First-principles data

1. one additional Ru atom in an amorphous borosilicate network with four B atoms per 15 Si atoms, midgap Fermi level: r²SCAN+rVV10 on r²SCAN geometries (remark: not checked against measurements; the glass is a bond-switching model) equilibrium charge state 1 e
2. cubic gallium(III) arsenide (GaAs) [F-43m], Be on Ga's site at the As core of the 30° Shockley partial, Burgers vector 1/6⟨112⟩, line along ⟨110⟩, glide plane (111), core structure: glide set, with its core atoms paired along the line, one defect per 16.0 Å of line: HSE06 on r²SCAN geometries (remark: not checked against measurements) ground-state charge of the core-segregated defect with EF at the middle of the band gap -1 e, most stable charge state in the bulk with the Fermi level at mid-gap -1 e